Calculated properties

| Compound | Space group | Method | Remark | Result |
|---|---|---|---|---|
| Cu3Ir4Ga2 | P-3m1, #164 | DFT (PBEsol) | - | density of states within about 0.2 eV of the Fermi energy 0.781 states/eV per atom; shear modulus (VRH average) 70.22 GPa; polycrystalline Young's modulus (Hill) 192.3 GPa; elastic modulus C11 381.7 GPa; elastic modulus C12 189.2 GPa; elastic modulus C13 164.4 GPa |
| SrPd2P2 | P4/mmm, #123 | r2SCAN-L | - | density of states within about 0.2 eV of the Fermi energy 0.343 states/eV per atom |
| YPdIn | P-62m, #189 | DFT (r2SCAN) | - | density of states within about 0.2 eV of the Fermi energy 0.636 states/eV per atom |
| MoNi4 | R-3m | WC | doubtful | density of states within about 0.2 eV of the Fermi energy 1.619 states/eV per atom |